{"compound": "gaseous InBr3(C2H4)", "system": "name: tribromo(ethylene)indium", "method": "binary-encounter-Bethe (BEB) theory on Hartree-Fock orbitals with an ωB97M-V threshold", "remark": "not checked against measurements", "electron-impact ionization rate coefficient (Maxwellian electrons, kT = 2 eV) [m³/s]": 6.6e-16, "electron-impact ionization rate coefficient (Maxwellian electrons, kT = 3 eV) [m³/s]": 5.4e-15, "electron-impact ionization rate coefficient (Maxwellian electrons, kT = 5 eV) [m³/s]": 3.3e-14, "electron-impact ionization rate coefficient (Maxwellian electrons, kT = 10 eV) [m³/s]": 1.6e-13}
{"compound": "gaseous AlHF2", "system": "name: difluorohydridoaluminium", "method": "binary-encounter-Bethe (BEB) theory on Hartree-Fock orbitals with an ωB97M-V threshold", "remark": "not checked against measurements", "electron-impact ionization rate coefficient (Maxwellian electrons, kT = 2 eV) [m³/s]": 2.1e-17, "electron-impact ionization rate coefficient (Maxwellian electrons, kT = 3 eV) [m³/s]": 3e-16, "electron-impact ionization rate coefficient (Maxwellian electrons, kT = 5 eV) [m³/s]": 3e-15, "electron-impact ionization rate coefficient (Maxwellian electrons, kT = 10 eV) [m³/s]": 2.2e-14}